Computed values

Within r2SCAN ΔSCF on r2SCAN+rVV10 geometries, a C atom (bonded to 3 H and C; one of 4 alike) of intact adsorbed Hf(NEtMe)4 on bare α-Al2O3 (0001) substrate (coverage 0.73 per nm²) (remark: not checked against measurements) is found to have a C 1s CLS (ref.: C bonded to 3 H and 1 C in gaseous Hf(NMeEt)4) of -0.52 eV, an initial-state part of the C 1s shift (relative to C bonded to 3 H and C in gaseous Hf(NEtMe)4) of 0.32 eV and a final-state (screening) part of the C 1s shift (relative to C bonded to 3 H and C in gaseous Hf(NEtMe)4) of -0.84 eV.

A C atom (in C2H5Zn; bonded to 2 H, C and Zn) of the adsorbed product of the step O-H* + ZnEt2 → O-ZnEt* + C2H6 on hydroxylated monoclinic HfO2(-111), with 2.3 terminal OH and 2.3 bridging OH per nm² (coverage 0.76 per nm²) was studied in PBEsol ΔSCF on r2SCAN+rVV10 geometries (remark: not checked against measurements; the product may have lower forms), where its core-level C 1s binding-energy shift (relative to C bonded to 2 H, C and Zn in gaseous ZnEt2) equals -0.80 eV.

Within PBEsol ΔSCF on r2SCAN+rVV10 geometries, a C atom (in C2H6N; bonded to 3 H and N; one of 2 alike) of the adsorbed product of the step SiMe3(NMe2) → SiMe3* + NMe2* on clean β-Si3N4(0001) slab (coverage 0.67 per nm²) (remark: not checked against measurements; the surface is metastable, as it has a lower form; the product may have lower forms) is found to have a C 1s core-level shift relative to C bonded to 3 H and one N in gas-phase SiMe3(NMe2) of -0.36 eV.

A C atom (in C5H5; bonded to H and 2 C, and to 2 Mo of the surface; one of 4 alike) of the adsorbed product of the step RuCp2 → Ru(C5H5)* + C5H5* on bare Mo(110) slab (coverage 0.89 per nm²) was studied in PBEsol ΔSCF on r2SCAN+rVV10 geometries (remark: not checked against measurements; the product may have lower forms), where its C 1s XPS chemical shift vs. C bonded to H, 2 C and Ru in RuCp2 vapor with the work function of the adsorbate-free surface added equals -1.09 eV.

Within PBEsol ΔSCF on r2SCAN+rVV10 geometries, a C atom (bonded to 3 H and C; one of 2 alike) of intact adsorbed 3-hexyne on Ru(0001), with a full layer of H in fcc hollows (coverage 0.99 per nm²) (remark: not checked against measurements; at best metastable, as a reacted form is lower; a bond of the surface opens) is found to have a core-level C 1s binding-energy shift (relative to C bonded to 3 H and C in gaseous hexyne, after adding the adsorbate-free surface's work function) of -1.00 eV.

Within PBEsol ΔSCF on r2SCAN+rVV10 geometries, a C atom (bonded to 3 H and N; one of 8 alike) of intact adsorbed Hf(NMe2)4 on bare NiAl (110) substrate (coverage 1.08 per nm²) (remark: not checked against measurements) is found to have a C 1s XPS chemical shift vs. C bonded to 3 H and N in tetrakis(dimethylamido)hafnium vapor with the work function of the adsorbate-free surface added of -0.71 eV.

A C atom (in C16H41HfN4; bonded to 2 H, N and C; C-N 1.45 Å, C-C 1.52 Å; one of 5 alike) of reacted Hf(NEt2)4 (turned into C16H41HfN4 (with H from the slab, on O)) on amorphous SiO2 with 4.1 OH groups/nm² (coverage 0.34 per nm²) was studied in PBEsol ΔSCF on r2SCAN+rVV10 geometries (remark: not checked against measurements; one small patch, and a learned potential made the glass; the surface is metastable, as it has a lower form; other products may be lower), where its core-level C 1s binding-energy shift (relative to C bonded to 2 H, N and C in gaseous Hf(NEt2)4) equals 0.03 eV.

Bi on Si's site next to C on Si's site in diamond cubic Si (Fd-3m) (charge +1, atom: C with 3 Si at 1.99 Å and 1 Bi at 2.40 Å, part of the defect) was studied in PBEsol ΔSCF on r2SCAN geometries (remark: such values missed their lab check; one k-point can split like atoms by about 0.3 eV; less sure, as charge may have moved towards the hole), where its C 1s binding energy minus that of carbon substituting for silicon in charge state 0 equals 0.23 eV.